{"compound": "cubic silicon", "space_group": "Fd-3m", "system": "argon interstitial at the 30° Shockley partial, Burgers vector 1/6⟨112⟩, line along ⟨110⟩, glide plane (111), core structure: glide set, with its core atoms paired along the line, one defect per 15.4 Å of line", "method": "dielectric-dependent r2SCAN hybrid on r2SCAN geometries", "remark": "the same calculation in r2SCAN missed its lab check", "defect–dislocation binding energy for q = 0, positive for attraction [eV]": 4.22}
{"compound": "InP", "space_group": "F-43m", "system": "Bi on P's site at the In core of the 30° Shockley partial, Burgers vector 1/6⟨112⟩, line along ⟨110⟩, glide plane (111), core structure: glide set, with its core atoms paired along the line, one defect per 16.7 Å of line", "method": "HSE06 on r2SCAN geometries", "remark": "the same calculation in r2SCAN missed its lab check in Si", "Eb to the dislocation (Eb > 0 attractive), EF − E_VBM = 0.83 eV [eV]": 0.44, "Eb to the dislocation (Eb > 0 attractive), EF − E_VBM = 1.33 eV [eV]": 0.43}
{"compound": "hexagonal aluminum nitride", "space_group": "P6_3mc", "system": "Al-site V at a c-type TSD, Burgers vector [0001], line along [0001], lowest core structure found, one defect per 10.0 Å of line", "method": "HSE06 on r2SCAN geometries", "remark": "the same calculation in r2SCAN missed its lab check in Si", "Eb to the dislocation (Eb > 0 attractive), EF − E_VBM = 1.8 eV [eV]": 1.57, "Eb to the dislocation (Eb > 0 attractive), EF − E_VBM = 3.94 eV [eV]": 2.38}
{"compound": "cubic germanium", "space_group": "Fd-3m", "system": "helium interstitial at the 90° Shockley partial, Burgers vector 1/6⟨112⟩, line along ⟨110⟩, glide plane (111), core structure: glide set, with the double-period reconstruction, one defect per 16.1 Å of line", "method": "HSE06 on r2SCAN geometries", "remark": "the same calculation in r2SCAN missed its lab check in Si; an electronic state is unsure", "Eb to the dislocation (Eb > 0 attractive), EF − E_VBM = 0.04 eV [eV]": 0.44, "Eb to the dislocation (Eb > 0 attractive), EF − E_VBM = 0.61 eV [eV]": 0.44}
{"compound": "Pt", "space_group": "Fm-3m", "system": "Hf on Pt's site at the 1/2⟨110⟩ edge dislocation, Burgers vector 1/2⟨110⟩, line along ⟨112⟩, glide plane (111), one defect per 9.6 Å of line", "method": "RPBE on PBEsol geometries", "remark": "the same calculation in r2SCAN missed its lab check in other metals", "dislocation binding energy Eb (Eb > 0 means attraction) [eV]": 0.34}
{"compound": "AlAs", "space_group": "F-43m", "system": "Si on As's site at the As core of the 90° Shockley partial, Burgers vector 1/6⟨112⟩, line along ⟨110⟩, glide plane (111), core structure: glide set, with the double-period reconstruction, one defect per 16.1 Å of line", "method": "HSE06 on r2SCAN geometries", "remark": "the same calculation in r2SCAN missed its lab check in Si; includes the potential of a charged line, which depends on the cell", "Eb to the dislocation (Eb > 0 attractive), EF − E_VBM = 0.77 eV [eV]": 1.26, "Eb to the dislocation (Eb > 0 attractive), EF − E_VBM = 1.45 eV [eV]": 1.26}
{"compound": "cubic niobium metal", "space_group": "Im-3m", "system": "B interstitial at the 1/2⟨111⟩ edge dislocation, Burgers vector 1/2⟨111⟩, line along ⟨112⟩, glide plane (110), one defect per 8.0 Å of line", "method": "GGA-PBEsol", "remark": "the same calculation in r2SCAN missed its lab check in other metals", "dislocation binding energy Eb (Eb > 0 means attraction) [eV]": 0.99}
{"compound": "hexagonal silicon carbide", "space_group": "P6_3mc", "system": "nitrogen replacing carbon at the silicon-core 90° Shockley partial basal dislocation, 4H polytype, Burgers vector 1/3⟨1-100⟩, line along ⟨11-20⟩, glide plane (0001), core structure: glide set, with the single-period reconstruction, one defect per 12.3 Å of line", "method": "dielectric-dependent r2SCAN hybrid on r2SCAN geometries", "remark": "the same calculation in r2SCAN missed its lab check in Si; the clean core has a lower form, which was corrected for", "defect–dislocation binding energy for q = +1, positive for attraction [eV]": 0.27}
{"compound": "cubic gold", "space_group": "Fm-3m", "system": "interstitial N at the 60° dislocation with Burgers vector b = 1/2⟨110⟩, Burgers vector 1/2⟨110⟩, line along ⟨110⟩, glide plane (111), one defect per 8.7 Å of line", "method": "RPBE on PBEsol geometries", "remark": "the same calculation in r2SCAN missed its lab check in other metals", "dislocation binding energy Eb (Eb > 0 means attraction) [eV]": 0.32}
{"compound": "hexagonal gallium(III) nitride", "space_group": "P6_3mc", "system": "Co_Ga at an a-type edge threading dislocation, Burgers vector 1/3⟨11-20⟩, line along [0001], glide plane (1-100), core structure: 8 ring, one defect per 10.4 Å of line", "method": "dielectric-dependent r2SCAN hybrid on r2SCAN geometries", "remark": "the same calculation in r2SCAN missed its lab check in Si; the clean core has a lower form, which was corrected for", "defect–dislocation binding energy for q = -1, positive for attraction [eV]": 0.95}
{"compound": "cubic tantalum metal", "space_group": "Im-3m", "system": "substitutional Ga on the Ta site at the 1/2⟨111⟩ 71° mixed dislocation, Burgers vector 1/2⟨111⟩, line along ⟨111⟩, glide plane (110), one defect per 8.5 Å of line", "method": "RPBE on PBEsol geometries", "remark": "the same calculation in r2SCAN missed its lab check", "dislocation binding energy Eb (Eb > 0 means attraction) [eV]": 0.68}
{"compound": "cubic aluminum antimonide", "space_group": "F-43m", "system": "Al-site Au in the core of the 30° Al-core Shockley partial, Burgers vector 1/6⟨112⟩, line along ⟨110⟩, glide plane (111), core structure: glide set, with its core atoms paired along the line, one defect per 17.5 Å of line", "method": "dielectric-dependent r2SCAN hybrid on r2SCAN geometries", "remark": "the same calculation in r2SCAN missed its lab check in Si", "Eb to the dislocation (Eb > 0 attractive), EF at midgap, q_core = 0, q_bulk = -2 [eV]": 0.85}